rutile VO$_2$ [P4$_2$/mnm], vanadium-site yttrium, 1 in 8 / r²SCAN / cell length a: 4.580 Å / c-axis length: 2.943 Å / mean distance between the dopant and its 6 nearest neighbours: 2.199 Å / volumetric strain based on volume per atom: 5.809 %
Al1 Cu2 Ir1 Sc4 (10$\bar{1}$0) [R$\bar{3}$m], 5.3 Å film / HSE (remark: doubtful: it includes the strain energy of another functional's geometry) / γ$_{surf}$: 1.6 J/m²
I2 Pb3 S2 (001) [C2/m], 16.2 Å film / PET-OMat-S (machine-learned potential) / γ$_{surf}$: 0.0 J/m²
MgPb2SSe2 [P3m1] / RS-DDH / theoretical widest DOS gap near the Fermi level E$_F$: 0.703 eV / theoretical ε(lowest unoccupied) − ε(highest occupied): 0.703 eV